Formula, Symmetry, System, Method, Remark, Result
Ni3ZnO7, "R-3, no. 148", "ε_biax = +2% in the (0001) plane, all other strains zero", PET-MAD-S 1.6 (machine-learned potential), -, total energy per atom referenced to zero strain 10.22 meV atom⁻¹; average of the two in-plane principal stresses (tension taken as positive) 7.893 GPa
Mg2Cd3ZnO6, "P2/m, no. 10", "-1.5% strain along the [010] axis, no transverse cell relaxation", PBEsol, -, total energy per atom referenced to zero strain 2.083 meV atom⁻¹; tension-positive uniaxial stress -3.482 GPa
InGaPAs, Pmm2, +1.6% biaxial strain in the (001) plane, PET-OMAD-S (machine-learned potential), -, total energy per atom referenced to zero strain 3.337 meV atom⁻¹; average of the two in-plane principal stresses (tension taken as positive) 1.360 GPa
Pb2SiGe2, "Cm, no. 8", uniaxially strained by +2% along [100], PET-MAD-S 1.6 (machine-learned potential), -, total energy per atom referenced to zero strain 2.239 meV atom⁻¹; tension-positive uniaxial stress 1.232 GPa
Y3ZrRh4, "P4/mmm, no. 123", -2% (001) biaxial strain, PET-OMAD-S (machine-learned potential), -, total energy per atom referenced to zero strain 7.306 meV atom⁻¹; average of the two in-plane principal stresses (tension taken as positive) -3.208 GPa
BaCd2P2, "P-3m1, no. 164", +3% (11-20) biaxial strain, PBEsol, -, total energy per atom referenced to zero strain 15.47 meV atom⁻¹; average of the two in-plane principal stresses (tension taken as positive) 3.283 GPa
Sr4Zr3O10, "I4/mmm, no. 139", uniaxially strained by -1% along [110], PET-MAD-S 1.6 (machine-learned potential), -, total energy per atom referenced to zero strain 0.849 meV atom⁻¹; tension-positive uniaxial stress -1.901 GPa
C4H6Cl10Ge4, "P-1, no. 2", "+1% strain along the [010] axis, no transverse cell relaxation", rVV10, -, total energy per atom referenced to zero strain 0.133 meV atom⁻¹; tension-positive uniaxial stress 0.207 GPa
Cu4In4Se7S, "Imm2, no. 44", uniaxially strained by -2.4% along [010], SG4, -, total energy per atom referenced to zero strain 2.837 meV atom⁻¹; tension-positive uniaxial stress -1.573 GPa
Ba2BiTaO6, "R-3, no. 148", uniaxially strained by -2.4% along [11-20], PET-OMat-S (machine-learned potential), "doubtful: the cells may differ in a second way, such as a distortion that only some of them made, so their differences needn't come from the stated change", total energy per atom referenced to zero strain 0.597 meV atom⁻¹; tension-positive uniaxial stress -1.758 GPa
CoNi5, "P-62m, no. 189", +2% (0001) biaxial strain, CHGNet 0.3.0 (machine-learned potential), -, total energy per atom referenced to zero strain 8.277 meV atom⁻¹; average of the two in-plane principal stresses (tension taken as positive) 5.665 GPa
germanium(IV) sulfide, "P42/nmc, no. 137", uniaxially strained by +3% along [001], rVV10, -, total energy per atom referenced to zero strain 1.412 meV atom⁻¹; tension-positive uniaxial stress 0.746 GPa
ditantalum nitride, "P-31m, no. 162", uniaxially strained by -2.4% along [1-100], HSE06, doubtful, total energy per atom referenced to zero strain 9.447 meV atom⁻¹
Ba2CdS3, "Pnma, no. 62", sheared by +3.6% between the [100] and [001] axes, PBEsol, -, total energy per atom referenced to zero strain 2.802 meV atom⁻¹; shear stress component 0.911 GPa
C5H13N3O3, "P-1, no. 2", -2% (001) biaxial strain, r2SCAN+D3(BJ), -, total energy per atom referenced to zero strain 1.075 meV atom⁻¹; average of the two in-plane principal stresses (tension taken as positive) -0.939 GPa
9R perovskite barium metasilicate, -, "ε_biax = +1.5% in the (0001) plane, all other strains zero", HSE06, doubtful: two programs disagree under PBEsol, total energy per atom referenced to zero strain 5.433 meV atom⁻¹
dibarium trisilicate, "P21, no. 4", "ε_biax = +1.5% in the (001) plane, all other strains zero", PET-OMAD-S (machine-learned potential), -, total energy per atom referenced to zero strain 2.639 meV atom⁻¹; average of the two in-plane principal stresses (tension taken as positive) 1.714 GPa
BaScAgSe3, "P21/m, no. 11", -1.6% (001) biaxial strain, PET-OMat-S (machine-learned potential), -, total energy per atom referenced to zero strain 2.434 meV atom⁻¹; average of the two in-plane principal stresses (tension taken as positive) -0.866 GPa
AgCdAlTe3, "Cm, no. 8", +1.6% (001) biaxial strain, r²SCAN, -, total energy per atom referenced to zero strain 2.797 meV atom⁻¹; average of the two in-plane principal stresses (tension taken as positive) 0.896 GPa
Bi3SbSeTe5, "Pm, no. 6", +1% (001) biaxial strain, rev-vdW-DF2, -, total energy per atom referenced to zero strain 1.256 meV atom⁻¹; average of the two in-plane principal stresses (tension taken as positive) 0.600 GPa
cubic potassium tantalum oxide, -, sheared by +0.75% between the [110] and [001] axes, vdW-DF2, -, total energy per atom referenced to zero strain 0.225 meV atom⁻¹; shear stress component 0.718 GPa
Bi3SbV4O16, "P2, no. 3", +1.6% (100) biaxial strain, PBEsol, -, total energy per atom referenced to zero strain 2.190 meV atom⁻¹; average of the two in-plane principal stresses (tension taken as positive) 1.928 GPa
ScGaNb2O8, "P-1, no. 2", +3% (010) biaxial strain, CHGNet 0.3.0+D3(BJ) (machine-learned potential), -, total energy per atom referenced to zero strain 16.26 meV atom⁻¹; average of the two in-plane principal stresses (tension taken as positive) 7.497 GPa
Cs2LiRhF6, "P-3m1, no. 164", uniaxially strained by -1% along [11-20], r²SCAN, -, total energy per atom referenced to zero strain 0.369 meV atom⁻¹; tension-positive uniaxial stress -0.426 GPa